Relaxed structures from a DFT study of the reaction Si-Si + H2S → Si-SH + H-Si of one molecule with one Si-Si bond in hydrogenated amorphous silicon carbide (SiC:H) with 42% H (modelled as Si40C44H60)

They can include metastable forms, forms that only their symmetry keeps from distorting, and reference structures, such as a clean host or a free molecule. Many lattices were held, and may come from another functional. Learned potentials proposed many of the starting structures, and made any amorphous part.

A cell of the film with the gas or its products, at a minimum along the reaction's path (44 C, 62 H, 1 S and 40 Si atoms), relaxed in r2SCAN+rVV10:
147
Lattice="11.3069 0.6532 0.2007 0.643 11.8084 0.0345 0.1989 0.0314 11.1319" pbc="T T T"
Si 8.951 5.281 0.307
C 4.03 2.825 0.385
H 3.076 10.451 0.368
H 11.145 6.193 0.489
C 10.336 12.214 0.498
H 3.656 1.822 0.6
C 7.182 2.289 0.738
H 1.634 6.196 0.71
Si 9.098 2.172 0.77
Si 1.46 8.64 0.819
Si 5.679 5.451 0.913
H 5.383 6.917 0.921
C 10.866 9.334 0.998
H 1.565 4.195 1.134
Si 6.563 0.598 1.189
C 10.344 6.128 1.236
C 7.447 5.145 1.573
H 5.587 10.278 1.574
H 5.224 0.728 1.783
Si 3.933 4.032 1.795
C 8.226 8.27 1.802
Si 10.08 10.977 1.948
H 10.729 5.484 2.033
Si 10.112 7.873 1.983
C 2.091 4.338 2.082
H 2.988 1.047 2.184
Si 7.495 3.368 2.259
C 9.294 2.839 2.504
H 1.803 5.302 2.495
C 2.121 8.895 2.532
C 8.241 11.44 2.477
H 10.074 3.597 2.602
Si 7.635 6.66 2.631
H 2.358 9.967 2.603
C 5.655 9.982 2.631
H 3.056 8.367 2.706
H 5.061 9.068 2.687
H 1.741 3.563 2.776
Si 7.527 9.747 2.949
C 3.426 1.075 3.186
H 0.507 6.294 3.207
H 9.399 2.112 3.311
H 3.383 6.677 3.304
H 5.427 5.926 3.442
Si 4.569 2.612 3.463
C 6.501 2.518 3.555
H 8.767 6.412 3.576
H 5.544 7.681 3.59
C 6.103 6.753 3.687
C 11.058 7.685 3.715
C 10.893 10.735 3.706
Si 0.758 8.642 3.764
Si 4.874 11.274 3.782
H 2.58 1.237 3.878
H 11.496 11.632 3.949
Si 7.111 0.764 4.001
H 8.07 4.857 4.517
S 2.99 6.354 4.542
H 3.864 10.516 4.584
C 8.075 9.646 4.849
C 6.201 11.899 4.905
H 9.312 1.325 5.127
H 1.272 4.482 5.06
H 3.798 7.26 5.116
H 1.294 8.813 5.139
C 4.506 3.122 5.239
Si 6.391 3.337 5.232
Si 9.653 10.712 5.161
C 8.47 0.647 5.308
C 7.48 4.832 5.45
Si 6.681 6.508 5.426
H 1.238 2.799 5.565
Si 10.469 7.205 5.558
Si 8.356 8.043 5.789
C 1.49 3.815 5.9
Si 4.943 1.428 6.029
Si 6.757 10.497 5.974
H 9.508 3.349 6.11
H 5.669 9.496 6.224
H 2.608 0.831 6.279
H 11.563 7.901 6.282
Si 3.29 3.899 6.375
H 5.568 6.638 6.404
C 6.558 2.13 6.611
Si 8.83 4.534 6.718
H 3.61 5.277 6.83
C 3.489 0.646 6.91
C 10.219 10.354 6.944
C 10.178 5.837 7.031
H 10.94 9.534 6.961
H 4.258 11.371 6.982
Si 7.799 0.857 7.065
H 12.066 12.415 7.145
H 11.137 2.535 7.291
Si 0.4 4.193 7.386
H 2.623 7.975 7.436
H 3.369 3.133 7.648
C 7.436 11.159 7.636
C 8.371 8.164 7.662
H 5.502 4.303 7.765
H 3.242 0.997 7.911
Si 6.44 3.177 8.031
Si 11.051 11.687 7.954
H 7.389 7.923 8.082
Si 8.753 9.878 8.088
C 11.109 3.175 8.175
H 11.516 8.454 8.197
H 6.536 6.278 8.291
C 8.075 4.022 8.35
H 3.167 10.622 8.365
Si 9.668 7.038 8.512
C 2.754 7.922 8.529
C 9.01 1.018 8.642
H 0.56 2.108 8.656
H 3.816 7.699 8.712
H 2.363 4.264 8.896
C 1.443 4.861 8.87
H 4.631 2.202 8.995
Si 9.459 2.93 9.031
C 11.218 7.936 9.121
C 5.691 1.994 9.216
Si 2.368 9.676 9.159
Si 6.487 11.939 9.172
Si 7.304 5.488 9.278
Si 1.612 6.666 9.346
H 5.141 11.317 9.278
C 11.873 10.823 9.359
H 0.852 4.49 9.728
H 5.025 4.9 9.841
C 9.135 9.803 9.927
C 8.636 6.553 10.09
H 0.869 0.83 10.203
Si 10.865 9.415 10.181
Si 9.189 11.67 10.267
C 5.982 4.75 10.364
Si 0.928 11.311 10.582
H 3.634 3.239 10.672
H 6.731 8.556 10.67
Si 5.955 2.89 10.793
C 9.811 3.591 10.785
C 7.372 11.593 10.752
H 10.908 3.689 10.855
Si 8.188 8.35 10.923
C 2.366 10.13 11.003
H 7.195 10.538 10.955
H 3.245 6.988 11.141
C 2.14 7.012 11.151

A cell of the film with the gas or its products, at a minimum along the reaction's path (44 C, 62 H, 1 S and 40 Si atoms), relaxed in r2SCAN+rVV10:
147
Lattice="11.3069 0.6532 0.2007 0.643 11.8084 0.0345 0.1989 0.0314 11.1319" pbc="T T T"
C 3.953 2.901 0.334
Si 8.959 5.261 0.267
H 3.538 1.911 0.537
H 11.156 6.162 0.476
H 3.01 10.482 0.458
C 10.294 12.2 0.455
Si 9.067 2.157 0.713
C 7.144 2.281 0.694
H 1.569 6.197 0.735
Si 1.431 8.603 0.824
Si 5.706 5.447 0.871
H 5.424 6.916 0.878
C 10.835 9.31 0.972
Si 6.536 0.583 1.136
C 10.343 6.098 1.208
C 7.46 5.125 1.532
H 5.551 10.221 1.549
H 1.557 4.597 1.595
H 5.184 0.707 1.704
Si 3.982 4.075 1.778
C 8.2 8.244 1.768
Si 10.04 10.96 1.895
H 10.707 5.459 2.019
Si 10.086 7.841 1.95
H 3.012 1.04 2.118
Si 7.49 3.349 2.214
C 9.286 2.813 2.446
C 2.299 4.641 2.393
C 8.206 11.416 2.43
H 10.072 3.564 2.537
C 2.121 8.642 2.54
Si 7.604 6.635 2.595
C 5.627 9.948 2.612
H 2.804 7.804 2.703
H 5.027 9.038 2.699
H 2.683 9.571 2.698
H 2.329 5.644 2.824
Si 7.505 9.721 2.912
C 3.437 1.077 3.125
H 9.393 2.08 3.246
H 1.975 3.952 3.18
H 0.508 6.293 3.165
Si 4.604 2.595 3.395
H 5.352 5.916 3.431
C 6.52 2.482 3.514
H 8.736 6.406 3.545
H 5.53 7.65 3.624
C 10.866 10.738 3.634
C 6.072 6.71 3.67
C 11.028 7.65 3.682
Si 0.682 8.626 3.702
Si 4.869 11.276 3.737
H 2.586 1.256 3.806
H 11.483 11.622 3.88
Si 7.109 0.736 3.956
H 8.148 4.767 4.45
H 3.833 10.553 4.545
C 8.069 9.63 4.811
H 3.548 8.607 4.945
C 6.193 11.883 4.868
H 9.304 1.312 5.079
H 1.153 8.845 5.089
Si 9.65 10.698 5.122
C 4.522 3.115 5.171
Si 6.415 3.305 5.185
H 1.397 4.844 5.152
C 8.466 0.63 5.265
H 1.185 3.097 5.299
S 3.18 7.356 5.274
C 7.547 4.77 5.375
Si 6.756 6.44 5.366
Si 10.468 7.185 5.528
C 1.523 3.994 5.836
Si 8.367 8.03 5.752
H 4.355 7.086 5.868
Si 6.752 10.483 5.939
Si 4.936 1.421 5.982
H 9.559 3.315 6.102
H 2.583 0.883 6.219
H 11.572 7.873 6.24
H 5.664 9.483 6.194
Si 3.325 3.92 6.304
H 5.731 6.492 6.442
C 6.552 2.111 6.578
Si 8.86 4.502 6.681
H 3.712 5.293 6.693
C 3.456 0.67 6.853
H 10.931 9.506 6.923
C 10.223 10.337 6.908
H 4.192 11.39 6.926
H 0.78 11.733 6.917
Si 7.801 0.842 7.024
C 10.18 5.826 7.003
H 11.203 2.528 7.24
Si 0.426 4.218 7.35
H 2.728 8.007 7.54
H 3.39 3.176 7.587
C 8.368 8.151 7.623
C 7.433 11.149 7.597
H 5.522 4.298 7.723
H 3.213 1.025 7.854
Si 11.068 11.662 7.925
Si 6.445 3.164 7.998
H 7.387 7.908 8.043
Si 8.75 9.865 8.049
C 11.157 3.176 8.118
H 11.543 8.442 8.164
C 8.088 4.001 8.308
H 6.558 6.266 8.256
Si 9.672 7.03 8.476
H 3.203 10.639 8.463
C 9.023 1.004 8.591
H 0.6 2.122 8.615
C 2.789 7.94 8.634
H 2.396 4.285 8.838
C 1.465 4.865 8.838
H 4.609 2.202 8.932
H 3.838 7.706 8.875
Si 9.488 2.915 8.974
C 11.225 7.928 9.085
Si 6.472 11.935 9.126
C 5.662 1.992 9.181
Si 7.32 5.471 9.238
Si 2.383 9.682 9.227
H 5.128 11.311 9.221
Si 1.612 6.662 9.349
C 11.882 10.815 9.351
H 0.899 4.467 9.7
H 5.033 4.929 9.8
C 9.133 9.789 9.888
C 8.646 6.54 10.055
H 0.845 0.824 10.207
Si 10.863 9.401 10.15
Si 9.178 11.657 10.218
C 5.988 4.749 10.319
H 3.59 3.345 10.615
H 6.727 8.539 10.614
Si 0.897 11.306 10.582
C 9.814 3.569 10.735
C 7.361 11.582 10.698
Si 5.907 2.898 10.757
H 10.909 3.651 10.836
Si 8.181 8.333 10.882
H 7.183 10.525 10.894
C 2.317 10.143 11.074
H 3.2 6.945 11.172
C 2.096 6.979 11.152

A cell of the film with the gas or its products, at a minimum along the reaction's path (44 C, 62 H, 1 S and 40 Si atoms), relaxed in r2SCAN+rVV10:
147
Lattice="11.3069 0.6532 0.2007 0.643 11.8084 0.0345 0.1989 0.0314 11.1319" pbc="T T T"
H 3.512 1.972 0.288
C 3.875 3.013 0.344
Si 9.087 5.373 0.351
H 3.094 10.544 0.447
C 10.342 12.309 0.545
H 11.319 6.28 0.61
H 1.692 6.242 0.666
Si 9.094 2.271 0.798
C 7.152 2.399 0.77
Si 1.508 8.689 0.884
Si 5.946 5.564 0.958
H 5.518 6.988 1.015
C 10.91 9.418 1.053
Si 6.567 0.691 1.222
H 0.78 3.459 1.259
C 10.465 6.218 1.289
H 1.317 1.818 1.623
C 7.645 5.233 1.624
H 5.636 10.393 1.669
H 5.207 0.806 1.778
H 5.105 4.794 1.889
C 8.29 8.338 1.866
C 1.374 2.858 1.956
Si 3.124 3.546 1.968
Si 10.175 7.952 2.038
Si 10.102 11.069 1.996
H 10.788 5.587 2.124
H 3.103 0.807 2.205
Si 7.491 3.439 2.304
C 8.246 11.525 2.521
C 9.263 2.878 2.558
C 2.184 8.83 2.612
H 10.015 3.653 2.699
S 2.795 5.576 2.674
Si 7.698 6.74 2.712
H 5.142 9.06 2.651
H 2.604 9.84 2.725
C 5.712 9.989 2.688
H 2.979 8.111 2.827
H 0.903 2.94 2.941
Si 7.576 9.81 3.002
C 3.429 0.895 3.246
H 9.402 2.099 3.308
H 0.564 6.402 3.29
Si 4.47 2.517 3.495
H 5.461 5.96 3.469
C 6.428 2.587 3.562
H 5.515 7.703 3.595
H 8.79 6.527 3.711
C 6.111 6.804 3.721
H 2.513 1.074 3.836
C 11.081 7.772 3.78
Si 0.773 8.726 3.809
C 10.93 10.841 3.758
H 3.383 5.303 3.854
Si 4.915 11.18 3.912
Si 7.097 0.836 4.042
H 11.533 11.74 3.99
H 8.024 4.929 4.556
H 3.977 10.378 4.753
C 8.113 9.734 4.904
C 6.212 11.946 4.984
H 1.263 4.702 5.061
H 9.301 1.441 5.161
C 4.453 3.146 5.237
H 1.337 8.861 5.183
Si 9.677 10.818 5.212
C 8.467 0.754 5.346
Si 6.337 3.407 5.253
H 1.176 2.989 5.466
C 7.438 4.903 5.492
Si 6.664 6.599 5.475
Si 10.473 7.294 5.602
Si 8.364 8.127 5.846
C 1.457 3.974 5.86
Si 4.921 1.489 6.081
H 9.5 3.443 6.13
Si 6.803 10.571 6.059
H 2.595 0.886 6.276
Si 3.265 4.058 6.288
H 11.58 7.959 6.341
H 5.741 9.553 6.334
H 3.595 5.51 6.376
H 5.549 6.748 6.444
C 6.525 2.221 6.663
Si 8.811 4.616 6.747
H 0.155 0.041 6.965
C 3.445 0.772 6.964
H 10.962 9.634 6.987
C 10.244 10.457 6.992
Si 7.804 0.963 7.109
C 10.158 5.925 7.06
H 4.218 11.508 7.151
H 11.146 2.628 7.282
Si 0.393 4.296 7.38
H 2.67 8.134 7.453
H 3.424 3.509 7.655
C 8.386 8.268 7.716
C 7.466 11.263 7.705
H 5.518 4.425 7.827
H 3.153 1.221 7.914
Si 11.082 11.781 8.006
Si 6.432 3.277 8.09
H 7.407 8.032 8.146
Si 8.784 9.977 8.147
C 11.133 3.265 8.168
H 11.52 8.592 8.226
H 6.6 6.372 8.346
C 8.089 4.094 8.393
Si 9.69 7.137 8.545
C 2.786 8.042 8.545
H 3.206 10.745 8.482
H 0.592 2.196 8.638
C 9.037 1.113 8.681
H 3.845 7.81 8.731
H 2.325 4.338 8.924
C 1.431 4.968 8.862
H 4.602 2.301 9.018
Si 9.493 3.014 9.056
C 11.24 8.045 9.138
Si 2.398 9.775 9.234
Si 6.497 12.052 9.228
C 5.654 2.114 9.29
Si 7.363 5.57 9.327
Si 1.637 6.773 9.331
H 5.155 11.419 9.325
C 11.903 10.921 9.418
H 0.807 4.642 9.717
H 5.063 5.139 9.975
C 9.172 9.893 9.988
C 8.702 6.633 10.141
Si 10.903 9.504 10.235
H 0.898 0.913 10.267
Si 9.212 11.761 10.311
C 6.029 4.874 10.429
H 3.578 3.534 10.621
Si 0.947 11.398 10.65
H 6.783 8.626 10.735
C 9.869 3.664 10.809
C 7.397 11.689 10.788
Si 5.885 3.039 10.871
H 10.968 3.695 10.874
Si 8.243 8.43 10.984
H 7.215 10.632 10.979
C 2.175 7.089 11.13
H 3.28 7.082 11.118
C 2.382 10.212 11.091

A cell of the film after the reaction (44 C, 62 H, 1 S and 40 Si atoms), relaxed in r2SCAN+rVV10:
147
Lattice="11.3069 0.6532 0.2007 0.643 11.8084 0.0345 0.1989 0.0314 11.1319" pbc="T T T"
H 3.511 1.968 0.292
C 3.873 3.011 0.344
Si 9.084 5.372 0.35
H 3.092 10.542 0.444
C 10.339 12.308 0.544
H 11.302 6.299 0.581
H 1.69 6.238 0.664
Si 9.091 2.27 0.797
C 7.149 2.399 0.769
Si 1.505 8.687 0.882
Si 5.942 5.567 0.954
H 5.516 6.992 1.012
C 10.906 9.418 1.053
Si 6.563 0.69 1.221
H 0.79 3.45 1.23
C 10.465 6.222 1.278
H 1.312 1.818 1.648
C 7.64 5.232 1.621
H 5.629 10.388 1.671
H 5.203 0.804 1.776
H 5.103 4.799 1.889
C 8.285 8.337 1.865
C 1.37 2.867 1.953
Si 3.125 3.549 1.967
Si 10.171 7.951 2.036
Si 10.099 11.068 1.995
H 10.815 5.59 2.102
H 3.104 0.808 2.202
Si 7.488 3.439 2.302
C 8.242 11.524 2.52
C 9.261 2.88 2.556
C 2.181 8.829 2.611
H 10.014 3.655 2.693
S 2.796 5.579 2.674
Si 7.694 6.738 2.71
H 5.139 9.058 2.66
H 2.6 9.84 2.724
C 5.708 9.987 2.691
H 2.977 8.112 2.825
H 0.885 2.979 2.929
Si 7.572 9.809 3.002
C 3.428 0.897 3.243
H 9.4 2.104 3.31
H 0.558 6.398 3.291
Si 4.471 2.518 3.492
H 5.468 5.942 3.47
C 6.427 2.587 3.562
H 5.497 7.687 3.585
H 8.785 6.526 3.708
C 6.106 6.797 3.718
H 2.511 1.079 3.83
H 3.418 5.324 3.84
C 11.077 7.77 3.78
Si 0.77 8.723 3.808
C 10.927 10.839 3.757
Si 4.911 11.182 3.912
Si 7.094 0.835 4.041
H 11.53 11.737 3.99
H 8.021 4.931 4.555
H 3.972 10.383 4.754
C 8.11 9.735 4.903
C 6.209 11.947 4.984
H 1.253 4.682 5.051
H 9.298 1.441 5.16
C 4.452 3.147 5.234
H 1.335 8.858 5.182
Si 9.674 10.817 5.211
C 8.464 0.753 5.345
Si 6.334 3.409 5.251
H 1.181 2.973 5.476
C 7.434 4.905 5.491
Si 6.659 6.601 5.473
Si 10.468 7.294 5.6
Si 8.36 8.127 5.844
C 1.455 3.966 5.859
Si 4.918 1.493 6.079
H 9.495 3.442 6.128
Si 6.798 10.571 6.058
H 2.605 0.843 6.254
Si 3.263 4.069 6.276
H 3.585 5.524 6.341
H 11.572 7.963 6.34
H 5.736 9.556 6.337
H 5.544 6.751 6.443
C 6.522 2.222 6.661
Si 8.807 4.616 6.745
H 0.151 0.04 6.965
C 3.443 0.781 6.964
H 10.958 9.634 6.987
C 10.24 10.457 6.992
Si 7.8 0.963 7.108
C 10.156 5.925 7.057
H 4.235 11.528 7.202
H 11.14 2.625 7.283
Si 0.389 4.293 7.378
H 2.667 8.131 7.451
H 3.435 3.541 7.649
C 8.383 8.268 7.715
C 7.462 11.262 7.703
H 5.518 4.428 7.824
H 3.121 1.264 7.888
Si 11.078 11.78 8.005
Si 6.428 3.278 8.088
H 7.404 8.031 8.144
Si 8.78 9.977 8.146
C 11.126 3.264 8.169
H 11.517 8.589 8.225
H 6.596 6.372 8.343
C 8.085 4.095 8.392
Si 9.687 7.136 8.544
C 2.781 8.04 8.543
H 3.199 10.743 8.476
H 0.585 2.196 8.639
C 9.032 1.112 8.68
H 3.841 7.808 8.731
H 2.325 4.339 8.917
C 1.428 4.966 8.859
H 4.597 2.301 9.017
Si 9.486 3.014 9.056
C 11.237 8.043 9.137
Si 2.393 9.773 9.231
Si 6.493 12.052 9.227
C 5.65 2.114 9.287
Si 7.359 5.571 9.325
Si 1.633 6.771 9.33
H 5.151 11.42 9.326
C 11.899 10.919 9.418
H 0.809 4.635 9.716
H 5.059 5.137 9.972
C 9.168 9.892 9.986
C 8.698 6.632 10.139
Si 10.899 9.503 10.234
H 0.894 0.912 10.265
Si 9.208 11.759 10.31
C 6.025 4.873 10.427
H 3.574 3.53 10.622
Si 0.944 11.397 10.648
H 6.779 8.626 10.733
C 9.864 3.663 10.809
C 7.393 11.689 10.787
Si 5.883 3.038 10.868
H 10.963 3.694 10.873
Si 8.238 8.429 10.983
H 7.21 10.631 10.977
C 2.172 7.086 11.129
H 3.277 7.08 11.115
C 2.38 10.21 11.089

A cell of the film after the gas was taken out (44 C, 60 H and 40 Si atoms), relaxed in r2SCAN+rVV10:
144
Lattice="11.3069 0.6532 0.2007 0.643 11.8084 0.0345 0.1989 0.0314 11.1319" pbc="T T T"
Si 8.953 5.256 0.321
C 4.003 2.847 0.376
H 11.146 6.171 0.517
H 3.064 10.38 0.456
C 10.337 12.176 0.526
H 3.607 1.852 0.588
C 7.185 2.27 0.749
H 1.651 6.098 0.666
Si 9.107 2.144 0.774
Si 5.699 5.437 0.915
H 5.417 6.905 0.91
Si 1.469 8.514 0.86
C 10.867 9.271 1.032
Si 6.574 0.578 1.209
C 10.34 6.091 1.256
H 1.558 4.391 1.401
C 7.455 5.125 1.591
H 5.551 10.255 1.627
H 5.228 0.711 1.787
Si 3.973 4.045 1.794
C 8.197 8.245 1.828
Si 10.083 7.824 2.014
Si 10.085 10.936 1.978
H 10.716 5.442 2.054
H 3.026 1.044 2.17
Si 7.517 3.349 2.265
C 2.207 4.482 2.273
C 9.315 2.814 2.503
C 8.237 11.416 2.511
H 10.104 3.562 2.596
C 2.163 8.507 2.587
H 2.098 5.472 2.716
Si 7.57 6.646 2.655
C 5.634 9.974 2.687
H 2.807 7.639 2.779
H 5.04 9.061 2.769
H 2.768 9.407 2.751
H 1.868 3.743 3.009
Si 7.508 9.731 2.982
C 3.45 1.089 3.176
H 0.463 6.218 3.245
H 9.412 2.087 3.31
Si 4.63 2.599 3.427
H 5.343 5.866 3.461
C 6.543 2.492 3.568
H 8.685 6.43 3.624
H 5.413 7.614 3.609
C 6.009 6.708 3.698
C 10.921 10.683 3.732
C 11.016 7.615 3.751
Si 0.742 8.548 3.779
Si 4.854 11.287 3.819
H 2.6 1.291 3.852
Si 7.104 0.743 4.037
H 11.531 11.573 3.979
H 8.074 4.892 4.532
H 3.806 10.564 4.608
H 3.308 5.599 4.779
H 0.949 4.265 4.939
C 8.054 9.646 4.884
C 6.157 11.925 4.964
H 9.3 1.316 5.141
H 1.318 8.688 5.146
C 4.515 3.191 5.189
Si 6.411 3.348 5.225
Si 9.658 10.686 5.191
C 8.472 0.622 5.33
Si 6.61 6.494 5.441
C 7.479 4.846 5.459
H 1.475 2.756 5.643
Si 10.41 7.175 5.579
Si 3.268 4.443 5.728
C 1.483 3.842 5.802
Si 8.296 8.027 5.813
Si 4.894 1.52 6.044
Si 6.729 10.508 6.014
H 9.488 3.336 6.1
H 2.611 0.758 6.261
H 11.491 7.893 6.302
H 5.644 9.507 6.266
H 5.494 6.572 6.419
C 6.549 2.14 6.613
Si 8.822 4.52 6.724
C 3.394 0.973 7.001
H 3.632 5.024 7.043
C 10.18 5.81 7.039
H 10.942 9.505 6.984
C 10.228 10.33 6.972
H 0.786 11.724 6.986
Si 7.79 0.85 7.08
H 11.117 2.51 7.26
Si 0.43 4.168 7.342
H 2.661 7.991 7.446
H 4.177 11.864 7.608
H 3.004 1.746 7.672
C 8.364 8.142 7.686
C 7.44 11.148 7.664
H 5.471 4.277 7.8
Si 6.429 3.171 8.046
Si 11.066 11.657 7.987
C 11.115 3.154 8.143
H 7.39 7.912 8.13
Si 8.759 9.856 8.107
H 11.514 8.422 8.209
H 6.542 6.26 8.3
C 8.075 4.003 8.356
Si 9.67 7.008 8.526
C 2.771 7.9 8.538
H 3.205 10.598 8.472
H 0.565 2.068 8.615
C 9.02 0.999 8.658
H 2.478 4.279 8.718
H 3.83 7.668 8.728
C 1.518 4.81 8.793
H 4.623 2.16 9.019
Si 9.469 2.913 9.029
C 11.229 7.891 9.131
C 5.687 1.973 9.229
Si 2.383 9.631 9.226
Si 6.5 11.92 9.2
Si 7.312 5.47 9.285
Si 1.632 6.615 9.314
H 5.158 11.291 9.319
C 11.889 10.787 9.399
H 1.014 4.373 9.676
H 5.035 4.894 9.858
C 9.15 9.772 9.947
C 8.639 6.531 10.106
Si 10.878 9.366 10.208
H 0.902 0.767 10.269
Si 9.202 11.639 10.288
C 5.995 4.731 10.37
Si 0.936 11.254 10.64
H 3.63 3.273 10.653
H 6.732 8.542 10.667
Si 5.95 2.877 10.805
C 9.82 3.566 10.786
C 7.389 11.569 10.775
H 10.916 3.671 10.86
Si 8.184 8.328 10.939
H 7.202 10.515 10.976
C 2.143 6.924 11.114
H 3.248 6.922 11.121
C 2.354 10.052 11.095

A cell of the film with the gas or its products, at a minimum along the reaction's path (44 C, 62 H, 1 S and 40 Si atoms), relaxed in r2SCAN+rVV10:
147
Lattice="11.3069 0.6532 0.2007 0.643 11.8084 0.0345 0.1989 0.0314 11.1319" pbc="T T T"
C 1.89 6.876 0.144
H 2.994 6.826 0.179
Si 8.96 5.258 0.347
C 4.016 2.862 0.396
H 11.138 6.17 0.544
C 10.328 12.186 0.544
H 3.613 1.869 0.602
H 3.038 10.423 0.555
Si 9.106 2.148 0.795
C 7.187 2.272 0.769
Si 5.705 5.449 0.932
H 1.542 6.15 0.873
H 5.433 6.919 0.932
Si 1.445 8.551 0.926
C 10.849 9.292 1.064
Si 6.565 0.58 1.224
C 10.337 6.097 1.288
H 1.556 4.329 1.424
C 7.46 5.124 1.604
H 5.501 10.174 1.679
H 5.211 0.706 1.784
Si 3.981 4.059 1.818
C 8.194 8.25 1.85
Si 10.078 7.834 2.038
Si 10.058 10.951 1.988
H 10.72 5.456 2.088
H 3.048 1.088 2.188
Si 7.527 3.352 2.281
C 2.201 4.436 2.299
C 9.324 2.82 2.521
C 8.22 11.416 2.526
H 10.117 3.566 2.602
C 2.137 8.562 2.646
Si 7.596 6.637 2.667
H 2.061 5.418 2.751
H 2.768 7.684 2.826
H 2.752 9.454 2.814
C 5.621 9.962 2.752
H 5.027 9.062 2.928
H 1.889 3.682 3.031
Si 7.502 9.731 3.011
C 3.477 1.13 3.192
H 9.421 2.1 3.335
H 0.495 6.277 3.254
Si 4.659 2.623 3.451
H 5.39 5.836 3.498
C 6.564 2.489 3.583
H 8.728 6.421 3.617
C 6.061 6.673 3.734
H 5.466 7.58 3.687
C 10.885 10.726 3.722
C 11.018 7.639 3.771
Si 0.689 8.602 3.793
Si 4.867 11.328 3.838
H 2.629 1.325 3.873
H 11.507 11.607 3.967
Si 7.117 0.744 4.053
H 8.21 4.798 4.516
H 3.775 10.686 4.62
H 3.345 5.504 4.68
C 8.069 9.645 4.91
H 0.974 4.235 4.999
C 6.177 11.933 4.989
H 9.319 1.316 5.158
C 4.561 3.192 5.22
Si 6.465 3.336 5.242
H 1.145 8.822 5.182
Si 9.666 10.697 5.212
C 8.485 0.631 5.352
C 7.605 4.789 5.437
Si 6.742 6.427 5.439
S 3.453 8.003 5.499
Si 10.467 7.182 5.615
H 1.527 2.747 5.725
Si 3.308 4.443 5.724
Si 8.35 8.031 5.84
C 1.53 3.837 5.861
H 3.352 9.242 6.002
Si 6.757 10.521 6.042
Si 4.926 1.526 6.072
H 9.585 3.306 6.181
H 2.646 0.751 6.282
H 4.475 7.686 6.309
H 11.573 7.882 6.318
H 5.687 9.528 6.332
H 5.69 6.379 6.483
C 6.58 2.144 6.64
Si 8.897 4.501 6.756
C 3.421 0.98 7.027
H 3.683 5.12 6.991
H 10.953 9.5 7.013
C 10.248 10.334 6.995
H 0.817 11.72 7.015
Si 7.819 0.858 7.106
C 10.232 5.814 7.081
H 11.192 2.509 7.332
Si 0.484 4.178 7.406
H 3.02 1.763 7.681
H 2.719 7.897 7.683
C 8.392 8.144 7.71
C 7.465 11.161 7.688
H 4.202 11.883 7.652
H 5.497 4.286 7.816
Si 11.094 11.655 8.017
Si 6.458 3.181 8.067
H 7.417 7.909 8.149
Si 8.777 9.863 8.13
C 11.161 3.163 8.206
H 6.564 6.274 8.334
H 11.594 8.382 8.264
C 8.104 4.013 8.379
H 3.248 10.544 8.531
Si 9.698 7.012 8.561
C 9.048 1.005 8.68
H 0.595 2.092 8.703
H 2.574 4.352 8.723
C 2.798 7.87 8.775
C 1.581 4.805 8.867
H 4.642 2.176 9.029
H 3.849 7.64 9.011
Si 9.496 2.918 9.06
C 5.704 1.985 9.247
C 11.253 7.885 9.189
Si 6.515 11.932 9.215
Si 7.334 5.478 9.31
Si 2.404 9.624 9.326
H 5.173 11.303 9.328
C 11.912 10.79 9.438
Si 1.627 6.59 9.471
H 1.147 4.274 9.733
H 5.056 4.903 9.866
C 9.162 9.78 9.968
C 8.657 6.538 10.134
Si 10.888 9.376 10.239
H 0.896 0.783 10.308
Si 9.21 11.648 10.306
C 6.011 4.74 10.389
H 3.643 3.297 10.677
H 6.742 8.544 10.676
Si 0.931 11.271 10.678
Si 5.959 2.887 10.825
C 9.829 3.571 10.816
C 7.397 11.575 10.789
H 10.924 3.674 10.903
Si 8.193 8.335 10.96
H 7.208 10.52 10.986
C 2.343 10.09 11.173
